Simulation summary

Crystal & Symmetry & System & Theory & Remark & Mean Fermi velocity [10⁵ m/s] \\
\hline
HfWN$_2$ & P$\bar{3}$m1 & - & r2SCAN meta-GGA & doubtful & 3.989 \\
LiAg & Pm$\bar{3}$m & on the lattice of LiIn & DFT (PBEsol) & doubtful & 9.007 \\